Computed values

Calculations on lithium metaniobate (LiNbO₃) in No. 33 with at 0 K, r²SCAN yield a largest clamped Pockels coefficient r of 28.68 pm/V, a largest clamped n³r of 296.1 pm/V and a clamped n³r over the permittivity along the field in the best direction of 6.86 pm/V.
Calculations on K3S3Cl in Ama2 with at 0 K, r²SCAN+rVV10 yield a largest clamped Pockels coefficient r of 3.11 pm/V, a largest clamped n³r of 17.1 pm/V and a clamped n³r over the permittivity along the field in the best direction of 2.44 pm/V.
Calculations on silver mercuric iodide (Ag₂HgI₄) in No. 121 with at 0 K, r²SCAN yield a largest clamped Pockels coefficient r of 12.55 pm/V, a clamped n³r in the best direction of 136.7 pm/V and a largest clamped n³r over the permittivity along the field of 17.23 pm/V.
Calculations on LiTaSi2O7 in P21 with at 0 K, r²SCAN yield a largest clamped Pockels coefficient r of 2.62 pm/V, a clamped n³r in the best direction of 13.5 pm/V and a largest clamped n³r over the permittivity along the field of 1.50 pm/V.
With at 0 K, r²SCAN+rVV10, we obtain for Au₂O(SeO₃)₂ in No. 32 a largest clamped Pockels coefficient r of 1.57 pm/V, a largest clamped n³r of 15.3 pm/V and a clamped n³r over the permittivity along the field in the best direction of 2.86 pm/V.
With at 0 K, r²SCAN, we obtain for PbBeSiO4 in Cc a largest clamped Pockels coefficient r of 8.87 pm/V, a clamped n³r in the best direction of 62.4 pm/V and a largest clamped n³r over the permittivity along the field of 2.80 pm/V.
Calculations on barium dibromide (BaBr₂) in No. 29 with at 0 K, r²SCAN yield a largest clamped Pockels coefficient r of 5.10 pm/V, a largest clamped n³r of 26.9 pm/V and a largest clamped n³r over the permittivity along the field of 2.99 pm/V.
Calculations on ScAlN₂ in No. 26 with at 0 K, r²SCAN yield a largest clamped Pockels coefficient r of 2.03 pm/V, a clamped n³r in the best direction of 25.3 pm/V and a largest clamped n³r over the permittivity along the field of 1.71 pm/V.
Calculations on Tl2TeO3 in Cm with at 0 K, r²SCAN yield a largest clamped Pockels coefficient r of 9.53 pm/V, a largest clamped n³r of 115.7 pm/V and a clamped n³r over the permittivity along the field in the best direction of 7.01 pm/V.
Calculations on rhombohedral BaTiO3 in R3m with at 0 K, r²SCAN yield a largest clamped Pockels coefficient r of 26.94 pm/V, a largest clamped n³r of 310.5 pm/V and a clamped n³r over the permittivity along the field in the best direction of 11.30 pm/V.
Calculations on VSbO4 in Cc with at 0 K, r²SCAN yield a largest clamped Pockels coefficient r of 35.67 pm/V, a largest clamped n³r of 674.9 pm/V and a clamped n³r over the permittivity along the field in the best direction of 14.73 pm/V.
With at 0 K, r²SCAN, we obtain for Li₂CdZnP₂ in No. 115 a largest clamped Pockels coefficient r of 6.09 pm/V, a largest clamped n³r of 165.4 pm/V and a clamped n³r over the permittivity along the field in the best direction of 10.49 pm/V.
With at 0 K, r²SCAN, we obtain for Cs₃GeI₃Br₂ in No. 38 a largest clamped Pockels coefficient r of 31.25 pm/V, a largest clamped n³r of 206.0 pm/V and a largest clamped n³r over the permittivity along the field of 24.71 pm/V.
With at 0 K, r²SCAN, we obtain for bastnäsite-(Y) (yttrium fluoride carbonate) a largest clamped Pockels coefficient r of 1.73 pm/V, a clamped n³r in the best direction of 9.1 pm/V and a largest clamped n³r over the permittivity along the field of 0.82 pm/V.
With at 0 K, r²SCAN, we obtain for K₄GeSi₂Te₆ in No. 5 a largest clamped Pockels coefficient r of 14.31 pm/V, a clamped n³r in the best direction of 268.2 pm/V and a largest clamped n³r over the permittivity along the field of 13.20 pm/V.
Calculations on ε-oxovanadium(V) phosphate in No. 9 with at 0 K, r²SCAN yield a largest clamped Pockels coefficient r of 10.64 pm/V, a clamped n³r in the best direction of 88.9 pm/V and a largest clamped n³r over the permittivity along the field of 7.68 pm/V.